Q: What does DFT (PBEsol) give for Ir substituting for Y in rock-salt YN (Fm-3m) (1 in 16)?
A: The substitution energy E_sub is 5.48 eV.

Q: What does DFT (r2SCAN) give for the neutral V_Ag defect in Y2CrAgC (P4/mmm, tetragonal) (30-atom simulation cell)?
A: The average outward relaxation of the first-neighbor shell around the defect is 0.008 Å and the largest displacement of a host atom is 0.034 Å.

Task: estimate the hybrid DFT (HSE06) result for the (010) TaW2Mo surface (Imm2, orthorhombic) (4.5 Å thick film).
Answer: work function 4.62 eV

Task: estimate the r2SCAN+SOC result for BaBiS2F (P4/nmm) (remark: doubtful: it includes the strain energy of another functional's geometry).
Answer: ΔHf -1.92 eV/atom

Task: estimate the BEEF-vdW result for Hf substituting for Sr (next to 8 Ag and 4 Zn) in Sr2Ag3Zn (Fmmm) (1 in 12) (remark: doubtful: it includes the strain energy of another functional's geometry).
Answer: substitution energy E_sub 2.31 eV

Task: estimate the hybrid DFT (HSE06) result for a neutral Nb vacancy (site 1 of 5) in TaNb7AsP7 (P2) (32-atom cell).
Answer: electronic density of states near the Fermi level (within about 0.4 eV) 0.301 states/eV per atom

Task: estimate the HSEsol result for the (10-11) Ba2Au3 surface (R-3m, rhombohedral) (12.2 Å thick film).
Answer: electronic density of states near the Fermi level (within about 0.2 eV) 0.512 states/eV per atom

Task: estimate the r2SCAN+D3(BJ)-ATM+SOC result for the neutral V_Ti defect (site 2 of 3) in Ti5In2 (C2/m, monoclinic) (28-atom simulation cell).
Answer: electronic density of states near the Fermi level (within about 0.4 eV) 1.115 states/eV per atom

Q: What does DFT (PBEsol) give for the Co_Ru defect in NbRuNiAl (I-4m2, tetragonal) (1 of 8 replaced)?
A: The electronic density of states near the Fermi level (within about 0.4 eV) is 0.721 states/eV per atom, the spin polarisation in the vicinity of the Fermi level is 0.69 %, the M_tot per cell is 0.550 μ_B and the highest spin moment of any atom is 0.307 μ_B.

Q: What does PET-MAD-S 1.6 (machine-learned potential) give for Ta4Nb2Mo (Cmmm, orthorhombic)?
A: The cell volume per atom is 18.0 Å^3/atom.

Task: estimate the TM result for the (110) ordered In0.5Ga0.5As0.5Sb0.5 surface (P4mm, tetragonal) (13.4 Å thick film).
Answer: electronic density of states near the Fermi level (within about 0.2 eV) 0.380 states/eV per atom

Q: What does r2SCAN+rVV10 give for the neutral V_Ru defect in NaSr2RuO6 (P21/c, monoclinic) (supercell size: 40 atoms, reference: pure elements) (remark: doubtful: it includes the strain energy of another functional's geometry)?
A: The E_f is 11.54 eV.

Task: estimate the hybrid DFT (HSE06) result for the (100) surface of LaFeSi2 (Cmcm) (6.2 Å film).
Answer: theoretical VBM–CBM gap 0.00 eV

Task: estimate the DFT (r2SCAN) result for the K_Sr defect in SrIrIn2 (Cmcm, orthorhombic) (1 of 8 replaced).
Answer: cell length a 4.352 Å, b lattice parameter 11.11 Å, lattice constant c 8.050 Å, average nearest-neighbor distance at the 13-coordinate dopant site 3.472 Å and relative change in mean atomic volume 0.435 %

Q: What does HISS give for MgCoGe (P4/nmm, tetragonal)?
A: The electronic density of states near the Fermi level (within about 0.2 eV) is 0.278 states/eV per atom.

Task: estimate the DFT (r2SCAN) result for the (110) CoPt2Cu surface (P4/mmm, tetragonal) (3.8 Å thick film).
Answer: ⟨dNN⟩ 2.566 Å, extent of the slab's atomic coordinates along the surface normal 1.875 Å and minimum interatomic distance 2.550 Å

Q: What does DFT (PBEsol) give for FrAt (Pm-3m) (remark: doubtful)?
A: The mh* (harmonic average over directions) is 0.773 m0.

Task: estimate the PBEsol+DMFT result for Ru substituting for Co (next to 4 Co and 8 Pt) in Co2Pt2PdNi (P4mm) (25% Ru).
Answer: largest paramagnetic-state d-shell local moment at long times 1.616 μ_B and highest instantaneous on-site magnetic moment of the d electrons 1.890 μ_B

Q: What does hybrid DFT (HSE06) give for a (10-10) slab of TiPdIn (approx. thickness 8 Å, Mg instead of the outermost In)?
A: The electronic density of states near the Fermi level (within about 0.2 eV) is 0.631 states/eV per atom.

Task: estimate the r2SCAN+D3(BJ) result for the Sb_Ta defect in TaNb2MoS8 (P-6m2, hexagonal) (1 of 4 replaced) (remark: doubtful: it includes the strain energy of another functional's geometry).
Answer: substitution energy E_sub 4.94 eV

Q: What does DFT (LDA) give for the (100) Y5CS5 surface (C2/m, monoclinic) (11.5 Å thick film) (remark: doubtful: it includes the strain energy of another functional's geometry)?
A: The surface energy σ is 1.50 J/m².

Q: What does hybrid DFT (HSE06) give for the (010) La2Fe2Al2C surface (C2/m, monoclinic) (10.5 Å thick film)?
A: The electronic density of states near the Fermi level (within about 0.2 eV) is 0.373 states/eV per atom.

Q: What does BEEF-vdW give for the (010) Ca3Ni2Sn4 surface (C2/m, monoclinic) (9.1 Å thick film) (remark: doubtful: it includes the strain energy of another functional's geometry)?
A: The surface energy σ is 0.75 J/m².

Task: estimate the DFT (r2SCAN) result for the neutral Hf_Ru defect in HfRuNiSi2 (I-4m2, tetragonal) (25-atom simulation cell).
Answer: electronic density of states near the Fermi level (within about 0.4 eV) 0.453 states/eV per atom

Task: estimate the DFT (r2SCAN) result for the neutral Sn_Ga defect in Fe3GaSn2 (P6/mmm, hexagonal) (36-atom simulation cell) (remark: doubtful).
Answer: M_tot per cell 0.112 μ_B and highest spin moment of any atom 2.510 μ_B

Task: estimate the rVV10 result for the neutral Se_i defect in CaCu2Sb2O4Se2 (I4/mmm, tetragonal) (44-atom simulation cell) (remark: doubtful: it relaxed to a cell whose proportions differ from the given one's by over 8%).
Answer: electronic density of states near the Fermi level (within about 0.4 eV) 0.329 states/eV per atom

Q: What does vdW-DF2 give for TaNbSn2S4Se4 (P-1) (remark: doubtful: it includes the strain energy of another functional's geometry)?
A: The mixing enthalpy with respect to C2/m NbSnS2Se2 and C2/m TaSnS2Se2 is -0.945 meV per atom.

Q: What does optPBE-vdW give for the neutral V_Se defect (site 1 of 3) in ordered TiMoS2.5Se1.5 (P3m1, trigonal) (36-atom simulation cell)?
A: The electronic density of states near the Fermi level (within about 0.4 eV) is 0.366 states/eV per atom.

Q: What does PET-OMat-S (machine-learned potential) give for the neutral Ga_i defect in ZnGa2SSe3 (P1, triclinic) (supercell size: 35 atoms, reference: pure elements)?
A: The E_f is 1.74 eV.

Task: estimate the PET-OMAD-S (machine-learned potential) result for ordered Zr2Se0.25S0.75 (Imm2, orthorhombic).
Answer: polycrystalline shear wave velocity 2.788 km/s and Debye temperature ΘD from the average sound velocity 341.5 K

Q: What does PBEsol+D3 give for the neutral V_Se defect (site 4 of 5) in ordered Ga0.75Al0.25Se0.625S0.375 (P3m1, trigonal) (48-atom simulation cell)?
A: The theoretical maximum gap around the Fermi energy is 0.391 eV and the theoretical E_LUMO − E_HOMO is 0.391 eV.

Task: estimate the DFT (r2SCAN) result for SnGe4Si (Pm).
Answer: cell length a 7.094 Å, b lattice parameter 4.085 Å and lattice constant c 10.02 Å